Computed values

alpha-Al2O3 (R-3c), La on Al's site next to Y on Al's site, charge -1, spin 1/2, about C1 symmetry, nucleus: Al with 6 O at 1.78 to 2.06 Å, 4.89 Å from the atom with the most spin | HSE06 (remark: the isotropic part lacks core polarization) | isotropic hyperfine parameter a for ²⁷Al: 46.5 MHz | ²⁷Al dipolar hyperfine coupling b (A_∥ = a_iso + 2b): 1.69 MHz
wurtzite AlN (P63mc), Ge on Al's site next to Zn on Al's site, charge -1, spin 1/2, about C1 symmetry, nucleus: Al with 4 N at 1.84 to 1.90 Å, 3.21 Å from the atom with the most spin | DD-PBE0 on HSE06 geometries (remark: this charge is never the stable one; the isotropic part lacks core polarization) | isotropic hyperfine parameter a for ²⁷Al: 22.6 MHz | ²⁷Al dipolar hyperfine coupling b (A_∥ = a_iso + 2b): 2.14 MHz